Calculated properties

At the HSE06 on r²SCAN geometries level, a Ga atom (with a share of the trapped electrons; neighbours O at 1.84, 1.90 and 1.93 Å; nearest metal Zn at 2.34 Å; 1.7 Å from the defect) at an O vacancy (charge 0; the missing O was bonded to 2 Ga and 3 Zn; nearest metals Zn at 1.7 Å, Ga at 1.7 Å, Ga at 2.3 Å, Zn at 2.4 Å and Zn at 2.5 Å) in amorphous InGaZnO₄ with a low mass density of 5.53 g cm⁻³ (remark: such values missed their lab check; a learned potential made the glass) shows a quadrupole coupling C_Q of ⁷¹Ga of -11.3 MHz and a field-gradient asymmetry η of 0.63.